{"formula": "Ir(EtCp)(chd) adsorbed on Ir(111) precovered with 5.6 CO per nm²", "case": "1.61 nm² cell, chd: 1,3-cyclohexadiene", "xc": "rev-vdW-DF2", "shortest C-Ir distance (adsorbate C, surface Ir) [angstrom]": 2.28, "longest C–C bond in the adsorbed species [angstrom]": 1.54, "max. Ir-C bond length (adsorbate) [angstrom]": 2.40}